We ran transition-state theory on rev-vdW-DF2//r2SCAN+rVV10 on the reaction Ru(chd)(CO)3 → Ru(chd)(CO)2* + CO (Ru(chd)(CO)3 = tricarbonyl(1,3-cyclohexadiene)ruthenium) at a full inhibitor layer of trimethoxy(propyl)silane (bound by Si(nPr)(OMe)3 + H* → SiC5H13O2* + CH4O; 2.8 per nm²) on amorphous SiO2 with 4.1 OH per nm² (1.45 nm² cell, gas at 10 Pa) (remark: not checked against measurements; from a constrained structure, not a true saddle; one patch of a glass that a learned potential made; the final products' energy is unknown; the slab has a lower form; with estimated vibrations) and found that its log10 of the net turnover frequency in s⁻¹ at 150 °C, neglecting competing reactions is -47.2, its log10 of the net turnover frequency in s⁻¹ at 250 °C, neglecting competing reactions is -38.3 and its log10 of the net turnover frequency in s⁻¹ at 350 °C, neglecting competing reactions is -32.1. We ran transition-state theory on optB88-vdW//r2SCAN+rVV10 on the reaction B2H6 → B2H6* (in which its B-H bond parts) on non-crystalline Al2O3 with 7.2 surface OH groups per square nanometer (1.11 nm² surface unit cell, gas-phase pressure of 10 Pa) (remark: r2SCAN+rVV10 missed its lab check on sticking probabilities; includes a surface proton's move; one patch of a glass that a learned potential made; other bonds change too; the product can fall back, so it assumes a further step that takes 1 s; the slab has a lower form; with estimated vibrations) and found that its log10 of the net turnover frequency in s⁻¹ at 150 °C, neglecting competing reactions is -0.5, its log10 of the net turnover frequency in s⁻¹ at 250 °C, neglecting competing reactions is -2.7, its log10 of the net turnover frequency in s⁻¹ at 350 °C, neglecting competing reactions is -4.3 and its log10 of the net turnover frequency in s⁻¹ at 450 °C, neglecting competing reactions is -5.4. When the reaction TaCl5 → TaCl4* + Cl* at a full inhibitor layer of butanethiol (bound by BuSH → C4H9S* + ½ H2; 5.9 per nm²), less one molecule per cell, on clean Mo(110) surface (1.54 nm² surface unit cell, gas-phase pressure of 10 Pa) is calculated with transition-state theory on r2SCAN+rVV10 (remark: not checked against measurements; from a constrained structure, not a true saddle; the adsorbed precursor is ionized, so this holds only at about one per cell; the product can fall back, so it assumes a further step that takes 1 s; the top may be a constrained point on the way into the layer; with estimated vibrations), the log10 of the net turnover frequency in s⁻¹ at 250 °C, neglecting competing reactions is -10.0, the log10 of the net turnover frequency in s⁻¹ at 400 °C, neglecting competing reactions is -10.8 and the log10 of the net turnover frequency in s⁻¹ at 550 °C, neglecting competing reactions is -11.4. We ran transition-state theory on ωB97M-V//r2SCAN+rVV10 on the reaction butanal → butanal* (bound by its C and its O) on model native oxide of W: a-WO3, 4.1 OH nm⁻² (1.46 nm² surface unit cell, gas-phase pressure of 10 Pa) (remark: r2SCAN+rVV10 missed its lab check on sticking probabilities; a higher saddle may lie on the way; an unconfirmed saddle; from a constrained structure, not a true saddle; one patch of a glass that a learned potential made; the product can fall back, so it assumes a further step that takes 1 s; with estimated vibrations) and found that its log10 of the net turnover frequency in s⁻¹ at 150 °C, neglecting competing reactions is -10.2, its log10 of the net turnover frequency in s⁻¹ at 250 °C, neglecting competing reactions is -11.0, its log10 of the net turnover frequency in s⁻¹ at 350 °C, neglecting competing reactions is -11.6 and its log10 of the net turnover frequency in s⁻¹ at 450 °C, neglecting competing reactions is -12.0. When the reaction [C4H7O]* + MoCl5 → Cl* + [C4H7O]MoCl4* at a full inhibitor layer of butanal (bound by butanal → C4H7O* + ½ H2; 5.6 per nm²), less one molecule per cell, on bare TiN(100) (1.78 nm² cell, gas at 10 Pa) is calculated with transition-state theory on rev-vdW-DF2//r2SCAN+rVV10 (remark: not checked against measurements; an upper limit; in the adsorbed product the ligand only bridges to the surface; its electronic state is in doubt; other bonds change too; the adsorbed precursor is ionized, so this holds only at about one per cell; with estimated vibrations), the log10 of the net turnover frequency in s⁻¹ at 250 °C, neglecting competing reactions is 4.1, the log10 of the net turnover frequency in s⁻¹ at 400 °C, neglecting competing reactions is 4.0 and the log10 of the net turnover frequency in s⁻¹ at 550 °C, neglecting competing reactions is 1.0. When the reaction N-H* + ZrCl4 → N-ZrCl3* + HCl on a-Si3N4 surface bearing 4.3 NH2 groups and 4.3 NH groups per nm² (1.16 nm² surface unit cell, gas-phase pressure of 10 Pa) is calculated with transition-state theory on optB88-vdW//r2SCAN+rVV10 (remark: r2SCAN+rVV10 missed its lab check on sticking probabilities; an unconfirmed saddle; its edge-sharing tetrahedra may be unusually reactive; one patch of a glass that a learned potential made; the slab has a lower form; with estimated vibrations), the log10 of the net turnover frequency in s⁻¹ at 150 °C, neglecting competing reactions is -0.2, the log10 of the net turnover frequency in s⁻¹ at 250 °C, neglecting competing reactions is 2.4, the log10 of the net turnover frequency in s⁻¹ at 350 °C, neglecting competing reactions is 3.8 and the log10 of the net turnover frequency in s⁻¹ at 450 °C, neglecting competing reactions is 4.0. We ran transition-state theory on rev-vdW-DF2//r2SCAN+rVV10 on the reaction MoF6 → MoF5* + F* (with one of the surface's O pulled off it and onto the Mo in the product's settled form) on non-crystalline HfO2 with 6.7 surface OH groups per square nanometer (1.19 nm² surface unit cell, gas-phase pressure of 10 Pa) (remark: this method missed its lab check on sticking probabilities; a higher saddle may lie on the way; includes a rearrangement of the surface; one patch of a glass that a learned potential made; other bonds change too) and found that its log10 of the net turnover frequency in s⁻¹ at 150 °C, neglecting competing reactions is 4.2, its log10 of the net turnover frequency in s⁻¹ at 250 °C, neglecting competing reactions is 4.2, its log10 of the net turnover frequency in s⁻¹ at 350 °C, neglecting competing reactions is 4.2 and its log10 of the net turnover frequency in s⁻¹ at 450 °C, neglecting competing reactions is 4.1. We ran transition-state theory on optB88-vdW//r2SCAN+rVV10 on the reaction Ta(NMe2)5 → Ta(NMe2)4* + NMe2* (Ta(NMe2)5 = pentakis(dimethylamido)tantalum) at a full inhibitor layer of acetic acid (bound by AcOH → C2H3O2* + ½ H2; 6.7 per nm²) on bare Cu(111) (1.48 nm² cell, gas at 10 Pa) (remark: not checked against measurements; a product has no bond to the surface, and might desorb; a surface atom is drawn up, over an unknown barrier; from a constrained structure, not a true saddle; the inhibitors move aside, over an unknown barrier; the product can fall back, so it assumes a further step that takes 1 s; with estimated vibrations) and found that its log10 of the net turnover frequency in s⁻¹ at 150 °C, neglecting competing reactions is -28.7, its log10 of the net turnover frequency in s⁻¹ at 250 °C, neglecting competing reactions is -26.1 and its log10 of the net turnover frequency in s⁻¹ at 350 °C, neglecting competing reactions is -24.3. We ran transition-state theory on rev-vdW-DF2//r2SCAN+rVV10 on the reaction HfCp(NMe2)3 → C11H22HfN3* + H* (by C-H scission; HfCp(NMe2)3 = (cyclopentadienyl)tris(dimethylamido)hafnium) at a full inhibitor layer of pyridine (bound by pyridine → pyridine*; 2.5 per nm²), less one molecule per cell, on clean Ru(0001) surface (1.57 nm² surface unit cell, gas-phase pressure of 10 Pa) (remark: not checked against measurements; assumes that the H is carried off; with estimated vibrations) and found that its log10 of the net turnover frequency in s⁻¹ at 150 °C, neglecting competing reactions is 4.1, its log10 of the net turnover frequency in s⁻¹ at 250 °C, neglecting competing reactions is 3.8 and its log10 of the net turnover frequency in s⁻¹ at 350 °C, neglecting competing reactions is 2.5. We ran transition-state theory on rev-vdW-DF2//r2SCAN+rVV10 on the reaction Hf(NEtMe)4 → Hf(NEtMe)3* + NEtMe* (with further changes of bonds; Hf(NEtMe)4 = tetrakis(ethylmethylamido)hafnium) on hydroxylated monoclinic ZrO2(-111) with 4.5 bridging OH nm⁻² (1.33 nm² surface unit cell, gas-phase pressure of 10 Pa) (remark: this method missed its lab check on sticking probabilities; a higher saddle may lie on the way; an upper limit; includes a rearrangement of the surface; no saddle was found; other bonds change too) and found that its log10 of the net turnover frequency in s⁻¹ at 150 °C, neglecting competing reactions is 4.1, its log10 of the net turnover frequency in s⁻¹ at 250 °C, neglecting competing reactions is 4.1, its log10 of the net turnover frequency in s⁻¹ at 350 °C, neglecting competing reactions is 4.0 and its log10 of the net turnover frequency in s⁻¹ at 450 °C, neglecting competing reactions is 4.0. When the reaction HfCp(NMe2)3 → C11H22HfN3* + H* (by C-H scission; HfCp(NMe2)3 = (cyclopentadienyl)tris(dimethylamido)hafnium) at a full inhibitor layer of octylphosphonic acid (bound by OctPO3H2 → PC8H18O3* + ½ H2; 5.4 per nm²), less one molecule per cell, on clean W(110) surface (1.48 nm² surface unit cell, gas-phase pressure of 10 Pa) is calculated with transition-state theory on rev-vdW-DF2//r2SCAN+rVV10 (remark: not checked against measurements; a surface atom is drawn up, over an unknown barrier; from a constrained structure, not a true saddle; the final products' energy is unknown; the reference layer relaxed to a lower form; with estimated vibrations), the log10 of the net turnover frequency in s⁻¹ at 150 °C, neglecting competing reactions is -103.3, the log10 of the net turnover frequency in s⁻¹ at 250 °C, neglecting competing reactions is -84.9 and the log10 of the net turnover frequency in s⁻¹ at 350 °C, neglecting competing reactions is -72.4. When the reaction [C4H9O3P]H* + MoCl5 → [C4H9O3P]MoCl4* + HCl at a full inhibitor layer of butylphosphonic acid (bound by BuPO3H2 + OH* → PC4H10O3* + H2O; 3.4 per nm²) on non-crystalline TiO2 with 4.1 surface OH groups per square nanometer (1.46 nm² surface unit cell, gas-phase pressure of 10 Pa) is calculated with transition-state theory on rev-vdW-DF2//r2SCAN+rVV10 (remark: not checked against measurements; from a constrained structure, not a true saddle; one patch of a glass that a learned potential made; the products lie above the transition state; with estimated vibrations), the log10 of the net turnover frequency in s⁻¹ at 250 °C, neglecting competing reactions is -1.5, the log10 of the net turnover frequency in s⁻¹ at 400 °C, neglecting competing reactions is -1.0 and the log10 of the net turnover frequency in s⁻¹ at 550 °C, neglecting competing reactions is -1.0.